r²SCAN predicts that Pt3Cu3Ga2 (Pmmm, #47) has an unscreened free-electron (Drude) plasma energy of 5.01 eV, a lowest of the three principal unscreened plasma energies of 3.96 eV, a lowest plasmon energy of 15.48 eV, a localised surface plasmon Q factor (−ε_1/ε_2) for 633 nm light of 0.34, a percentage of solar radiation absorbed by an opaque slab of 36 % and a T_lum (film thickness 10 nm) of 24 %.
r²SCAN predicts that TlHP2O6 (P-1, #2) has a theoretical bandgap energy of 4.82 eV.
r²SCAN gives Ba2Au3Zn4Al (P-4m2) a real part of the relative permittivity at 633 nm of -12 and an imaginary relative permittivity (2nk) at 633 nm of 18.
r²SCAN predicts that Fe2Sb3Se (Pm, #6) has a per-atom electron population of the occupied Se(4p) states of 4.5 and an occupied Se 4p band center relative to the Fermi level of -3.92 eV.